DFT results

Formula  Symmetry  System  Theory  Result
BN  F-43m  Li on B's site  r2SCAN meta-GGA  Q$_{Bader}$(Li), q = +1 0.84 e; Q$_{Bader}$(Li), q = 0 0.83 e; Q$_{Bader}$(Li), q = -2 0.82 e
cubic boron arsenide  No. 216  $\mathrm{Li_{B}}$ center  r2SCAN meta-GGA  Q$_{Bader}$(Li), q = 0 0.84 e; Q$_{Bader}$(Li), q = -1 0.79 e; Q$_{Bader}$(Li), q = -2 0.78 e